Calculated properties

PBEsol predicts that Cd5 Se3 Te2(100) in I-4m2 (6.6 Å slab) has an ionization energy of 5.35 eV.

HSE06 predicts that Pd1 Zn2 Zr3 in P4/mmm (remark: doubtful: it includes the strain energy of another functional's geometry) has a formation energy of -0.40 eV/atom.